Computed values

1. diffusion of the Si vacancy along the coincidence interface of tetragonal MoSi2(110) with N-terminated TiN(111), surface cell ratio 4:9, misorientation 0.1°, ε1 = 0.9% and ε2 = 0.6% in TiN: RPBE (remark: the same calculation in r2SCAN missed its lab check; an idealized interface) E$_{segr}$ vs the same defect in bulk MoSi$_{2}$ (<0 = bound) -1.12 eV
2. diffusion of the Si vacancy along the (114)[1-10] symmetric tilt grain boundary in C11b MoSi2: RPBE (remark: not checked against measurements) E$_{segr}$ vs the same defect in bulk MoSi$_{2}$ (<0 = bound) -1.91 eV